Computed values

At the ωB97M-V//r2SCAN+rVV10 level, the reaction Mg* + F* + SiBr4(g) → MgBr* + SiFBr3(g) at a top Mg atom (originally bonded to 5 F) on MgF2(110) surface (1.58 nm² surface cell) (remark: not checked against measurements; a state may be metastable) shows a reaction energy of ligand uptake of 0.38 eV.
According to rev-vdW-DF2//r2SCAN+rVV10, the reaction Ga* + CH3OH(g) → Ga(OCH3)* + H* (on O) at a top Ga atom (originally bonded to 3 O) on pristine β-Ga2O3(010) (1.37 nm² surface cell) (remark: not checked against measurements; the surface is metastable, as it has a lower form) has a reaction energy of ligand uptake of -2.54 eV.
At the r2SCAN+rVV10 level, the reaction Zn* + F* + Hacac(g) → Zn(acac)* + HF(g) at the added Zn atom (originally bonded to 5 F) on ZnF2(110) with one added ZnF2 unit (1.65 nm² cell) (remark: not checked against measurements) shows a reaction energy of ligand uptake of -0.94 eV.
At the HSE06-D3(BJ)//r2SCAN+rVV10 level, the reaction InCl* + F* + SiCl4(g) → InCl2* + SiFCl3(g) at a top In atom (originally bonded to 6 F) on InF3(01-12) surface (1.17 nm² surface cell) (remark: not checked against measurements; a state may be metastable) shows a reaction energy of ligand uptake of -0.52 eV.
According to ωB97M-V//r2SCAN+rVV10, the reaction Zr* + F* + Hhfac(g) → Zr(hfac)* + HF(g) at a top Zr atom (originally bonded to 6 F) on amorphous ZrF4 (1.39 nm² cell) (remark: not checked against measurements; one site of one small amorphous model) has a reaction energy of ligand uptake of -0.31 eV.
According to ωB97M-V//r2SCAN+rVV10, the reaction Mg* + CH3OH(g) → Mg(OCH3)* + H* (on O) at a top Mg atom (originally bonded to 5 O) on unpassivated MgO(100) surface (1.41 nm² surface cell) (remark: not checked against measurements; a state may be metastable) has a reaction energy of ligand uptake of 0.48 eV.
At the RPBE//r2SCAN+rVV10 level, the reaction In(Me2amd)2* + H(Me2amd)(g) → In(Me2amd)3* + H* (on O) (Me2amd = N,N'-dimethylacetamidinate) at a top In atom (originally bonded to 5 O) on clean In2O3(111) surface of the bixbyite phase (1.78 nm² surface cell) (remark: not checked against measurements; a state may be metastable) shows a reaction energy of ligand uptake of 0.41 eV.
At the HSE06-D3(BJ)//r2SCAN+rVV10 level, the reaction Hf* + Cl* + C2H6(g) → Hf(C2H5)* + HCl(g) at a top Hf atom (originally bonded to 4 O and 3 Cl) on m-HfO2(-111) chlorinated to 9.2 Cl per nm² (1.31 nm² surface cell) (remark: not checked against measurements; includes the strain of a crowded layer; may include a rearrangement of the surface) shows a reaction energy of ligand uptake of 2.04 eV.
At the RPBE//r2SCAN+rVV10 level, the reaction Ti(OCH3)3* + CH3OH(g) → Ti(OCH3)4* + H* (on O) at a top Ti atom (originally bonded to 5 O) on pristine (101) facet of anatase TiO2 (1.55 nm² surface cell) (remark: not checked against measurements; a state may be metastable) shows a reaction energy of ligand uptake of 0.44 eV.
At the rev-vdW-DF2//r2SCAN+rVV10 level, the reaction Sn* + F* + HCOOH(g) → Sn(HCOO)* + HF(g) at a top Sn atom (originally bonded to 5 O and 1 F) on fluorinated rutile SnO2(110), with 9.3 F per nm² (1.29 nm² cell) (remark: not checked against measurements; a state may be metastable; sensitive to the slab's thickness) shows a reaction energy of ligand uptake of 0.11 eV.
At the HSE06-D3(BJ)//r2SCAN+rVV10 level, the reaction Cu* + Cl* + CH4(g) → Cu(CH3)* + HCl(g) at a top Cu atom (originally bonded to 4 Cl) on CuCl2(001) surface (1.67 nm² surface cell) (remark: not checked against measurements; a lower magnetic state may exist; a state may be metastable; an electron also moves, which the equation doesn't show; its electronic state is in doubt) shows a reaction energy of ligand uptake of 2.26 eV.
At the ωB97M-V//r2SCAN+rVV10 level, the reaction Al(CH3)2* + F* + Al(CH3)3(g) → Al(CH3)3* + AlF(CH3)2(g) at a top Al atom (originally bonded to 3 O and 3 F) on fluorinated α-Al2O3 (0001) surface with an F coverage of 15.3 nm⁻² (1.37 nm² surface cell) (remark: not checked against measurements) shows a reaction energy of ligand uptake of 1.50 eV.
At the rev-vdW-DF2//r2SCAN+rVV10 level, the reaction Fe* + Cl* + Hacac(g) → Fe(acac)* + HCl(g) at a top Fe atom (originally bonded to 5 Cl) on FeCl2(10-14) surface (1.50 nm² surface cell) (remark: not checked against measurements; its electronic state is in doubt) shows a reaction energy of ligand uptake of 0.23 eV.
According to rev-vdW-DF2//r2SCAN+rVV10, the reaction Hf* + F* + HCl(g) → HfCl* + HF(g) at the added Hf atom (originally bonded to 6 F) on HfF4(100) with one added HfF4 unit (1.52 nm² surface cell) (remark: not checked against measurements) has a reaction energy of ligand uptake of 0.27 eV.
At the r2SCAN+rVV10 level, the reaction Hf(CH3COO)3* + CH3COOH(g) → Hf(CH3COO)4* + H* (on O) at a top Hf atom (originally bonded to 6 O) on clean m-HfO2(-111) (1.31 nm² surface cell) (remark: not checked against measurements; a state may be metastable; crowded by its periodic images; the last uptake includes an O atom's return to its site) shows a reaction energy of ligand uptake of -0.57 eV.
According to RPBE//r2SCAN+rVV10, the reaction Al(hfac)2* + F* + Hhfac(g) → Al(hfac)3* + HF(g) at a top Al atom (originally bonded to 5 F) on α-AlF3(01-12) at its fivefold site (1.92 nm² cell) (remark: not checked against measurements; a state may be metastable) has a reaction energy of ligand uptake of 1.24 eV.
According to RPBE//r2SCAN+rVV10, the reaction Y(CH3)* + F* + Al(CH3)3(g) → Y(CH3)2* + AlF(CH3)2(g) at a top Y atom (originally bonded to 8 F) on YF3(010) (1.66 nm² cell) (remark: not checked against measurements) has a reaction energy of ligand uptake of 0.98 eV.
At the ωB97M-V//r2SCAN+rVV10 level, the reaction Al* + F* + SiBr4(g) → AlBr* + SiFBr3(g) at a top Al atom (originally bonded to 4 F and 2 O) on amorphous AlOF model (rebuilt surface geometry, in-plane cell area 1.39 nm²) (remark: not checked against measurements; one site of one small amorphous model) shows a reaction energy of ligand uptake of -0.38 eV.
At the rev-vdW-DF2//r2SCAN+rVV10 level, the reaction Sr* + F* + C2H6(g) → Sr(C2H5)* + HF(g) at a top Sr atom (originally bonded to 7 F) on SrF2(111) surface (1.29 nm² surface cell) (remark: not checked against measurements) shows a reaction energy of ligand uptake of 3.28 eV.
According to r2SCAN+rVV10, the reaction Y* + Htfac(g) → Y(tfac)* + H* (on O) (tfac = trifluoroacetylacetonate) at a top Y atom (originally bonded to 5 O) on clean Y2O3(111) surface of the bixbyite phase (1.94 nm² surface cell) (remark: not checked against measurements; a state may be metastable) has a reaction energy of ligand uptake of -3.46 eV.
At the ωB97M-V//r2SCAN+rVV10 level, the reaction HfCl3* + F* + SiCl4(g) → HfCl4* + SiFCl3(g) at a top Hf atom (originally bonded to 6 F) on amorphous HfOF2 model (1.39 nm² surface cell) (remark: not checked against measurements; a state may be metastable; one site of one small amorphous model) shows a reaction energy of ligand uptake of 0.09 eV.
At the RPBE//r2SCAN+rVV10 level, the reaction Ni* + Cl* + CH3COOH(g) → Ni(CH3COO)* + HCl(g) at a top Ni atom (originally bonded to 5 Cl) on NiCl2(10-14) surface (1.44 nm² surface cell) (remark: not checked against measurements) shows a reaction energy of ligand uptake of 0.63 eV.
According to RPBE//r2SCAN+rVV10, the reaction Hf(NMe2)2* + F* + HNMe2(g) → Hf(NMe2)3* + HF(g) at a top Hf atom (originally bonded to 6 F) on HfF4(100) surface (1.52 nm² surface cell) (remark: not checked against measurements; a state may be metastable) has a reaction energy of ligand uptake of 2.83 eV.
At the ωB97M-V//r2SCAN+rVV10 level, the reaction Cd* + F* + Hhfac(g) → Cd(hfac)* + HF(g) at a top Cd atom (originally bonded to 7 F) on CdF2(111) surface (1.50 nm² surface cell) (remark: not checked against measurements) shows a reaction energy of ligand uptake of -0.09 eV.
According to HSE06-D3(BJ)//r2SCAN+rVV10, the reaction Si* + F* + CH3SH(g) → Si(SCH3)* + HF(g) at a top Si atom (originally bonded to 3 O and 1 F) on (101) surface of α-cristobalite SiO2 with 4.9 F/nm² (1.63 nm² surface cell) (remark: not checked against measurements) has a reaction energy of ligand uptake of 0.67 eV.
At the rev-vdW-DF2//r2SCAN+rVV10 level, the reaction Ga* + F* + Sn(acac)2(g) → Ga(acac)* + SnF(acac)(g) at a top Ga atom (originally bonded to 5 F) on amorphous GaF3 (1.39 nm² cell) (remark: not checked against measurements; one site of one small amorphous model) shows a reaction energy of ligand uptake of -1.11 eV.
At the HSE06-D3(BJ)//r2SCAN+rVV10 level, the reaction Co* + Cl* + Hacac(g) → Co(acac)* + HCl(g) at the added Co atom (originally bonded to 4 Cl) on CoCl2(10-14) with one added CoCl2 unit (1.49 nm² surface cell) (remark: not checked against measurements) shows a reaction energy of ligand uptake of -0.61 eV.
According to ωB97M-V//r2SCAN+rVV10, the reaction Sn* + F* + CH4(g) → Sn(CH3)* + HF(g) at a top Sn atom (originally bonded to 6 F) on SnF4(001) surface (1.65 nm² surface cell) (remark: not checked against measurements) has a reaction energy of ligand uptake of 0.03 eV.
At the ωB97M-V//r2SCAN+rVV10 level, the reaction Zn* + F* + HCl(g) → ZnCl* + HF(g) at a top Zn atom (originally bonded to 4 F and 1 O) on fluorinated (10-10)-oriented wurtzite ZnO, fluorine areal density 11.9×10¹⁴ cm⁻² (1.34 nm² surface cell) (remark: not checked against measurements; the surface is metastable, as it has a lower form) shows a reaction energy of ligand uptake of -0.57 eV.
At the rev-vdW-DF2//r2SCAN+rVV10 level, the reaction Sc(acac)2* + F* + Sn(acac)2(g) → Sc(acac)3* + SnF(acac)(g) at a top Sc atom (originally bonded to 6 F) on ScF3(100) at its sixfold site (1.62 nm² cell) (remark: not checked against measurements; a state may be metastable; crowded by its periodic images) shows a reaction energy of ligand uptake of 1.06 eV.
According to ωB97M-V//r2SCAN+rVV10, the reaction Si* + F* + CH4(g) → Si(CH3)* + HF(g) at a top Si atom (originally bonded to 3 N and 1 F) on β-Si3N4(0001) surface terminated with 6.0 F and 6.0 NH per nm² (1.50 nm² surface cell) (remark: not checked against measurements) has a reaction energy of ligand uptake of 1.69 eV.